Simulation summary

1. monoclinic ZrO2 (space group P21/c), C on O's site next to Ti on Zr's site, charge -1, spin 1/2, on the O site with 4 Zr at a mean 2.21 Å, about C1 symmetry, nucleus: Zr with 6 O at 2.04 to 2.32 Å and 1 C at 2.26 Å, 2.26 Å from the atom with the most spin: DD-PBE0 on HSE06 geometries (remark: not checked against measurements; this charge is never the stable one) quadrupole coupling eQVzz/h of ⁹¹Zr -26.0 MHz